Computed values

rVV10 gives a two-dimensional structure of BrINbO (in-plane ε<sub>xx</sub> = ε<sub>yy</sub> = +1.5%) an E(ε) − E(0) of 3.799 meV/atom and an average in-plane stress σ<sub>2D</sub> (+ tensile, − compressive) of 1.176 N/m.
rigid-ion Morse (force field) gives GeLi<sub>8</sub>O<sub>6</sub> (P6<sub>3</sub>cm, no. 185) (under uniaxial strain of +1% in the [1-100] direction, other dimensions fixed) an E(ε) − E(0) of 0.455 meV/atom and a uniaxial stress σ (positive in tension) of 1.478 GPa.